amorphous form of InGaZnO₄, O atom (bonded to 2 In, 1 Ga and 1 Zn; 3.14 Å from the defect) at an O vacancy (charge 0; the missing O was bonded to 2 In, 1 Ga and 1 Zn; nearest metals In at 2.0 Å, In at 2.1 Å, Ga at 2.4 Å, Zn at 2.4 Å and In at 3.2 Å)
functional: HSE06 on r2SCAN geometries
remark: such values missed their lab check; a learned potential made the glass
¹⁷O quadrupole coupling constant (C_Q): 2.73 MHz